Crystal  System  Functional  Average partial charge from Bader analysis of 2 nitrogen atoms 2.6 Å away from the defect center [e]  N Bader charge (one atom, 2.7 Å from the defect center) [e]  N Bader charge (one atom, 2.8 Å from the defect center) [e]  N Bader charge (one atom, 3.0 Å from the defect center) [e]  Si Bader charge (one atom, 3.0 Å from the defect center) [e]  Average partial charge from Bader analysis of 2 nitrogen atoms 3.4 Å away from the defect center [e]
β-N4Si3  C(i) defect, charge -2, on the N site with 3 Si at 1.73 to 1.74 Å  DFT-r2SCAN  -2.29  -2.31  -2.30  -2.23  3.08  -2.31